Computed values

Crystal	Space group	Case	Theory	Computed band gap [eV]
rhombohedral RhKS₂	R-3m	-	r2SCAN meta-GGA	1.29
tetragonal AgAuPtY	I-4m2	uniaxially strained by +1% along [001], zero transverse strain	r²SCAN+rVV10	0.00